## Ga3CuIr4La2 (space group P-4m2), neutral Ga vacancy (VGa) (4-fold site), 30 atoms/cell
optB88-vdW results
density of states within about 0.4 eV of the Fermi level: 0.513 states/eV per atom

## TiMo5N6 (space group I4/mmm)
vdW-DF-C09 results
density of states within about 0.4 eV of the Fermi level: 0.350 states/eV per atom

## permingeatite (Cu3SbSe4), Re-on-Cu substitution (ReCu) (site 2 of 2), 1-in-12 replacement
r2SCAN+SOC results
density of states within about 0.4 eV of the Fermi level: 0.399 states/eV per atom

## Zr3N2 (space group R-3c)
LAK results
density of states within about 0.4 eV of the Fermi level: 0.464 states/eV per atom